Rb2HgGeSe4, (001) film, about 14 Å thick (on the ordered crystal's own axes), with Te for the outermost Se by N12 (remark: doubtful: the cells may differ in a second way, such as a distortion that only some of them made, so their differences needn't come from the stated change) → ionization potential (IP) 4.1 eV
Li6AsSb (#187), (11-20)-oriented surface, thickness t = 4.5 Å by HSE06 hybrid DFT → ionization potential (IP) 3.7 eV
PtOF2 (Pca21), sheet, 1 layer by r²SCAN+D3(BJ) → ionization potential (IP) 9.3 eV
KCuCl2, (11-20) film, about 10 Å thick (on the ordered crystal's own axes), with Rb for the outermost K by HSE06 hybrid DFT → ionization potential (IP) 6.3 eV
gallium aluminum nitride (Ga2Al3N5) (#12), (100)-oriented surface, thickness t = 9.8 Å by r2SCAN meta-GGA → ionization potential (IP) 4.8 eV
Ag2CdGeSe2Te2 (#42), (110)-oriented surface, thickness t = 15.3 Å by HISS+SOC → ionization potential (IP) 5.8 eV
magnesium mercury sulfide (MgHgS2) (#8), (010)-oriented surface, thickness t = 5.7 Å by DFT (PBEsol) → ionization potential (IP) 5.8 eV
SiGe (C2), (100) surface, 3.5 Å film, hydrogen-capped by HSE06 hybrid DFT → ionization potential (IP) 6.4 eV
RbAu2PSe4 (#23), (010)-oriented surface, thickness t = 4.0 Å by GAM → ionization potential (IP) 5.1 eV
indium gallium antimonide (In3Ga2Sb5) (#119), (100)-oriented surface, thickness t = 9.0 Å by HSE06 hybrid DFT → ionization potential (IP) 4.8 eV
K2CaBr4, (100) film, about 12 Å thick (on the ordered crystal's own axes) by DFT (PBEsol) → ionization potential (IP) 6.1 eV
silver selenate (Ag2SeO4) (#70), (001)-oriented surface, thickness t = 15.7 Å by r2SCAN meta-GGA → ionization potential (IP) 6.5 eV
RbKAg2Te2 (P-3m1), (11-20) surface, 7.1 Å film by HSE06 hybrid DFT → ionization potential (IP) 4.9 eV
beta-potassium borohydride, (100)-oriented surface, thickness t = 4.6 Å by HISS → ionization potential (IP) 8.1 eV
CeY3S6 (P21/m), (010) surface, 3.9 Å film by HSE06 hybrid DFT (remark: doubtful: this k-mesh is coarse for a metal) → ionization potential (IP) 6.2 eV
KAuSe (Cmcm), (010) surface, 8.1 Å film by HSE06 hybrid DFT → ionization potential (IP) 5.0 eV